Simulation summary

compound & system & functional & remark & result \\
\hline
vacancy-compensated Ba-doped Pca2₁ Hf$_{0.75}$Zr$_{0.25}$O$_2$, Ba on 3.12% of cation sites and vacancies on 1.56% of O sites & 0 GPa, one Hf$_{23}$Zr$_8$BaO$_{63}$ quasirandom supercell, lowest of the unconstrained ferroelectric switching paths found, 32 formula units & HSE06 on r2SCAN+rVV10 geometries & - & computed band gap (at the transition state) 5.63 eV \\
GaN in the NaCl (B1) structure containing 12.5% magnesium and 12.5% germanium on the metal sites & fully relaxed Ga$_{36}$Mg$_6$Ge$_6$N$_{48}$ supercell, one special quasi-random structure & HSE06 on r2SCAN+rVV10 geometries & this method missed its lab check & computed band gap (counting any defect levels) 2.07 eV \\
iron-doped wurtzite GaN (4.17% of cation sites) & cell relaxed to zero stress, single Ga$_{46}$Fe$_2$N$_{48}$ SQS, all units switched together via the layered hexagonal phase & HSE06 on r2SCAN+rVV10 geometries & - & computed band gap (at the transition state) 2.72 eV \\
boron-doped anatase TiO$_2$ (16 f.u. cell, 3 Ti → B, 1 additional B inserted interstitially) & lowest-energy configuration found, zero stress, space group P1 & HSE06 on r2SCAN+rVV10 geometries & not checked against measurements & computed band gap 4.31 eV \\
anatase TiO2 with 4 Mg for Ti and 8 Sb for Ti in 12 formula units & lowest arrangement found, stress-free, space group Cm & DD-PBE0 on r2SCAN+rVV10 geometries & not checked against measurements & computed band gap 3.60 eV \\
tetragonal (P42/nmc) Hf0.25Zr0.75O2 with Ga on 6.25% of the cation sites and compensating vacancies on 1.56% of the O sites & stress-free, one quasi-random Zr23Hf7Ga2O63 cell & HSE06 on r2SCAN+rVV10 geometries & not checked against measurements & computed band gap (counting any defect levels) 5.57 eV \\
monoclinic (P21/c) ZrO2 with Sc on 12.5% of the cation sites and compensating vacancies on 3.12% of the O sites & clamped to the polar phase's (001) plane at -2% biaxial strain, in its own lowest orientation, one quasi-random Zr28Sc4O62 cell & r²SCAN & not checked against measurements & computed band gap (counting any defect levels) 3.99 eV \\
wurtzite AlN with Si on 6.25% of the cation sites and compensating vacancies on 2.08% of the cation sites & (0001) film at -3% biaxial strain, one quasi-random Al44Si3N48 cell & GGA-PBEsol & the same calculation in HSE06 missed its lab check & computed band gap (counting any defect levels) 2.70 eV \\
Mg-doped orthorhombic Pbcn Hf$_{0.75}$Zr$_{0.25}$O$_2$ with 6.25% of cation sites doped and charge-compensating O vacancies on 3.12% of O sites & fully relaxed Hf$_{23}$Zr$_7$Mg$_2$O$_{62}$ supercell, one special quasi-random structure & GGA-PBEsol & not checked against measurements & computed band gap (counting any defect levels) 3.97 eV \\
monoclinic (P21/c) ZrO$_2$ where V occupies 3.12% of the cation sites and N occupies 1.56% of the anion sites & fully relaxed Zr$_{31}$VO$_{63}$N supercell, one special quasi-random structure & r²SCAN & not checked against measurements & computed band gap (counting any defect levels) 2.61 eV \\
monoclinic (P21/c) HfO$_2$ where Al occupies 3.12% of the cation sites and H occupies 1.56% of the anion sites & fully relaxed Hf$_{31}$AlO$_{63}$H supercell, one special quasi-random structure & r2SCAN+rVV10 & not checked against measurements & computed band gap (counting any defect levels) 4.56 eV \\
wurtzite-structure AlN containing 16.7 at.% calcium and 16.7 at.% hafnium relative to total cations & (0001) film biaxially strained by +1%, one Al$_{32}$Ca$_8$Hf$_8$N$_{48}$ SQS, P reversal in 48 f.u., lowest path found, path unconstrained & HSE06 on r2SCAN+rVV10 geometries & - & computed band gap (at the transition state) 3.27 eV \\
layered hexagonal phase of AlN with an yttrium cation fraction of 8.33%, constrained to stay flat & lattice-matched in plane to wurtzite (0001), biaxially strained by -2%, one SQS supercell (Al$_{44}$Y$_4$N$_{48}$) & r²SCAN & the same calculation in HSE06 missed its lab check & computed band gap (counting any defect levels) 3.35 eV \\
bilayer of MoSiGeN4 (N-Si-N-Mo-N-Ge-N from the bottom) on WSi2N4 in AbBcBbA CaAbAaC stacking & sites labeled bottom to top, uppercase for anions and lowercase for cations, strained to the same lattice parameter & optB86b-vdW & not checked against measurements & computed band gap 1.46 eV \\
P42/nmc ZrO$_2$ with S replacing 1.56% of the anions & supercell of Zr$_{32}$O$_{63}$S, σ$_{ij}$ = 0 for all components & HSE06 on r2SCAN+rVV10 geometries & not checked against measurements & computed band gap (counting any defect levels) 4.72 eV \\
Er-doped orthorhombic Pbcn HfO$_2$ with 6.25% of cation sites doped and charge-compensating O vacancies on 1.56% of O sites & in-plane cell vectors of the polar phase's (001) plane scaled by -2% biaxial strain, own orientation of lowest energy, one special quasi-random Hf$_{30}$Er$_2$O$_{63}$ cell & GGA-PBEsol & not checked against measurements; 4f levels left out & computed band gap (counting any defect levels) 3.52 eV \\
Ca-doped antipolar orthorhombic Pbca ZrO$_2$ with 6.25% Ca on the cation sites and 3.12% charge-compensating O vacancies on the O sites & in-plane cell vectors of the polar phase's (111) plane scaled by -2% biaxial strain, own orientation of lowest energy, one special quasi-random Zr$_{30}$Ca$_2$O$_{62}$ cell & HSE06 on r2SCAN+rVV10 geometries & not checked against measurements & computed band gap (counting any defect levels) 5.32 eV \\
AbC AbC-stacked ZrSSe/SnS$_2$ heterobilayer with ZrSSe on top, ordered Se-Zr-S from the bottom & sites labeled bottom to top, uppercase for anions and lowercase for cations, strained to the same lattice parameter & HSE06 on r2SCAN+rVV10 geometries & not checked against measurements & computed band gap 1.25 eV \\
antipolar ZrO$_2$ (Pbca) with Al at 6.25% of cation sites and 1.56% of O sites left vacant for charge compensation, dopants filling neighbouring cation planes sequentially, planes normal to c of the polar phase & supercell of Zr$_{30}$Al$_2$O$_{63}$, σ$_{ij}$ = 0 for all components & HSE06 on r2SCAN+rVV10 geometries & not checked against measurements & computed band gap (counting any defect levels) 5.37 eV \\
zinc blende GaN with Sr on 16.7% of the cation sites and Ge on 16.7% of the cation sites & stress-free, one quasi-random Ga32Sr8Ge8N48 cell & HSE06 on r2SCAN+rVV10 geometries & this method missed its lab check & computed band gap (counting any defect levels) 1.66 eV \\
GaN with dual cation substitution by Zn (37.5%) and Mo (12.5%) in the layered-hexagonal (h-BN-type) phase, layers held planar & fully relaxed Ga$_{24}$Zn$_{18}$Mo$_6$N$_{48}$ supercell, one special quasi-random structure & LDA & the same calculation in HSE06 missed its lab check; an electronic state is unsure; a structure has almost no gap, so the k-mesh may be too coarse & computed band gap (counting any defect levels) 0.00 eV \\
HfO$_2$ in the polar orthorhombic (Pca2₁) phase with anion-site N (3.12%) and compensating vacancies on 1.56% of the O sites & (111) film, in-plane strain +2% (biaxial), Hf$_{32}$O$_{61}$N$_2$ cell, uniform P → −P path via the tetragonal structure & HSE06 on r2SCAN+rVV10 geometries & the tetragonal structure is distorted & computed band gap (at the transition state) 5.08 eV \\
ZrO$_2$ with the monoclinic P21/c structure and dual cation substitution by Ba (3.12%) and Mo (3.12%) & fully relaxed Zr$_{30}$BaMoO$_{64}$ supercell, one special quasi-random structure & HSE06 on r2SCAN+rVV10 geometries & not checked against measurements & computed band gap (counting any defect levels) 2.74 eV \\
polar orthorhombic (Pca21) ZrO2 with Ge on 6.25% of the cation sites and Ti on 6.25% of the cation sites & stress-free, one quasi-random Zr28Ge2Ti2O64 cell & HSE06 on r2SCAN+rVV10 geometries & not checked against measurements; the polar phase is strongly distorted & computed band gap (counting any defect levels) 4.83 eV \\